DFT results

crystal; space group; theory; magnetization [T]
monoclinic CrCaBaF7; P2/c, #13; r²SCAN+U; 0.25